With r²SCAN on r²SCAN+rVV10 geometries, we obtain for a surface N atom (bonded to 3 Al, and to Al of the adsorbate; level with the adsorbate-free surface's top heavy atom) beside intact adsorbed AlEt3 on bare AlN(10-10) (coverage 1.08 per nm²) (remark: partly dissociated, with a bond stretched by over 18%; at best metastable, as a reacted form is lower) a ground-state Bader charge of N of -2.42 e and a net Bader charge of the core-ionized nitrogen atom, core-hole charge included of -1.79 e.
Calculations on a surface N atom (bonded to 2 H, and to O of the adsorbate; donating an H bond to N; 1.8 Å above the adsorbate-free surface's top heavy atom) beside reacted O3 (split into H2NO (with NH2 from the slab, with no bond to the surface) and O2 (on Ga)) on GaN(10-10) fully covered with Ga-NH2 and N-H groups (one NH2 per top Ga, one H per top N) (surface concentration Γ = 1.01 nm⁻²) with r²SCAN on r²SCAN+rVV10 geometries (remark: other products may be lower) yield a ground-state Bader charge of N of -0.48 e.